1. Ir(111) slab with a p(2×2) array of O adatoms in threefold fcc positions (¼ monolayer), C atom (in C4F5; bonded to 2 F and C, and to Ir of the surface) of reacted hexafluorobutadiene (split into F (on Ir) and C4F5 (on Ir and O)), 0.98 nm⁻² coverage: RPBE ΔSCF on r2SCAN+rVV10 geometries (remark: its lab check passed, but had no case like this; other products may be lower) binding energy Eb of the carbon 1s level with respect to the Fermi energy after calibration to one experimental line 287.28 eV